Calculated properties

crystal  symmetry  case  theory  remark  result  lab value
cobalt gallium germanide Co2GaGe  Fm-3m, #225  -  DFT (PBEsol)  without LO-TO splitting  maximum zone-center phonon frequency (no LO-TO splitting) 220 cm⁻¹  -
Mg2Si  Pnma  (001) surface, 4.0 Å film  hybrid DFT (HSE06)  -  valence band maximum below the vacuum level 3.2 eV  -
PtCu2Al intermetallic  F-43m, #216  -  DFT (r2SCAN)  -  lattice constant a 5.936 Å; ρ_calc 11.09 g/cm³; ⟨d_NN⟩ 2.570 Å; minimum distance between any two atoms 2.570 Å  -
MnAl  Pmma  -  DFT (r2SCAN)  -  density of states N(E) averaged over approximately E_F ± 0.4 eV 0.538 states/eV per atom; near-E_F spin polarization -37.39 %; largest local magnetic moment (spin contribution) 2.987 Bohr magnetons  MnAl (τ, P4/mmm): ordered moment = 1.94 μB (for Mn)
lanthanum copper tin antimonide LaCu2SnSb  P4/nmm, #129  (110) surface plane, 8.8 Å thick layer  DFT-LDA  doubtful: it includes the strain energy of another functional's geometry  surface energy σ 1.1 J m-2  -
Pd7ZnAs2Te2  I4/mmm, #139  Pb-on-As substitution, 1 of 4 replaced  hybrid DFT (HSE06)  doubtful: it includes the strain energy of another functional's geometry  substitutional energy 0.7 eV  -
HfTiCu2Ge4  P4mm  neutral Hf vacancy, 32-atom cell, from the pure elements  DFT (r2SCAN)  -  ΔE_f 3.6 eV  -
iridium diphosphide  P2_1/c, #14  -  hybrid DFT (HSE06)  -  mean atomic volume 15 A^3/atom  -